First-principles data

formula & space group & theory & result \\
\hline
GaTaSc & P4/nmm & r2SCAN meta-GGA & total DOS at the Fermi energy calculated with SOC 0.35 per eV per atom \\
Zr8Rh & I4/mmm & r2SCAN meta-GGA & number of 4d electrons per zirconium atom in filled states 3.1; Zr 4d-band center vs. E_F (occupied states) -1.41 eV; number of 4d electrons per rhodium atom in filled states 8.3; Rh 4d-band center vs. E_F (occupied states) -2.89 eV \\
Sn₄Zn₃CaSr₂ & P4̄m2 & r2SCAN meta-GGA & reflectance at a wavelength of 450 nm 55 %; reflectance at a wavelength of 550 nm 49 %; reflectance at a wavelength of 633 nm 54 %; reflectance at a wavelength of 650 nm 55 % \\
Zn₅Cu₆Ni & Immm & r2SCAN meta-GGA & unscreened plasma frequency 7.14 eV; rms band velocity at the Fermi level 9.00 ×10⁵ m/s; ρλ 9.03 ×10⁻¹⁶ Ω m²; lowest Drude plasma frequency 6.52 eV; max. plasma freq. 7.70 eV; product of bulk resistivity and mean free path (ρ_0λ) along the optimal axis 7.91 ×10⁻¹⁶ Ω m² \\
Ni₂B & C2/m & r2SCAN meta-GGA & V_zz at the B nucleus 0.19 ×10²¹ V/m²; boron electric field gradient (EFG) asymmetry parameter 0.90; magnitude of the B quadrupole coupling constant 0.185 MHz; highest B NQR frequency 0.104 MHz \\
CoZr₃ & Cmcm & r2SCAN meta-GGA & formation energy -0.14 eV/atom \\
Tl₃LiF₆ & Fm3̄m & r2SCAN meta-GGA & electron effective mass m* 3.10 m_0 \\
RuMgY & P6̄2m & r2SCAN meta-GGA & mean net atomic charge of Y from Bader analysis 1.50 e; mean net atomic charge of Mg from Bader analysis 1.42 e; mean net atomic charge of Ru from Bader analysis -2.92 e \\
MoTa₄Se₁₀ & R3m & r2SCAN+rVV10 & NN Mo–Se separation 2.55 Å; NN Ta–Se separation 2.59 Å \\
Ti3Sn & Pmmn & r2SCAN meta-GGA & mean net atomic charge of Ti from Bader analysis 0.56 e; mean net atomic charge of Sn from Bader analysis -1.68 e \\
Al₆Ag₅La₃ & Pmmn & r2SCAN meta-GGA & mean net atomic charge of La from Bader analysis 1.39 e; mean net atomic charge of Ag from Bader analysis -1.36 e; mean net atomic charge of Al from Bader analysis 0.44 e \\
TiRuRhPt & Pmmm & r2SCAN meta-GGA & stiffness matrix element C11 386 GPa; stiffness matrix element C12 220 GPa; stiffness matrix element C13 190 GPa; stiffness matrix element C22 396 GPa; stiffness matrix element C23 180 GPa; stiffness matrix element C33 420 GPa \\
MgEuGe & Pnma & r2SCAN meta-GGA & logarithmic derivative of the magnetic moment with respect to volume -0.01; K 47.5 GPa \\
PuCaKCl₆ & P3̄1c & r2SCAN+U & Pu-projected spin moment magnitude from a calculation with spin-orbit coupling 4.56 μ_B; net spin magnetisation including spin-orbit coupling 4.86 μB per formula unit \\
CaIn5O8 & F-43m & r2SCAN meta-GGA & bare intraband plasma frequency ħω_p 2.66 eV; ħω of the lowest plasmon 1.05 eV; interband transition threshold 1.13 eV; width Δ(ħω) of the transparency band above the plasmon 0.08 eV; total solar absorptance of an opaque surface 78 %; daylight transmission at 10 nm thickness 93 % \\
CaCrF6 & Fm-3m & HSE06 hybrid DFT & maximum absolute local magnetic moment on Cr (atomic-sphere integration) 1.63 μ_B \\